r2SCAN gives Sc2TiRh5B2 [P4/mbm] a reflectivity at 450 nm of 48 %, a reflectivity at 550 nm of 46 %, a reflectivity at 633 nm of 45 % and a reflectivity at 650 nm of 46 %.